Simulation summary

Formula; Theory; Result
reaction Ti(N(CH3)2)2(NH2)* → Ti(N(CH3)2)2(NH)* + H* on N/Ti-terminated TiN(100); rev-vdW-DF2; "dTS(N-H), breaking bond 1.37 Å; transition-state imaginary-mode wavenumber with immobile slab atoms, sign dropped 1376 1/cm; q_Bader(ads) at the TS 0.11 e; ZPE difference between transition state and initial state -0.13 eV"
Langmuir–Hinshelwood reaction between NH2* and O* giving NH* and OH* on Mo/N-terminated beta-Mo2N(001); rev-vdW-DF2; "dTS(N-H), breaking bond 1.96 Å; length of the forming H-O bond in the transition state 1.00 Å; transition-state imaginary-mode wavenumber with immobile slab atoms, sign dropped 53 1/cm; q_Bader(ads) at the TS -1.39 e; ZPE difference between transition state and initial state -0.08 eV"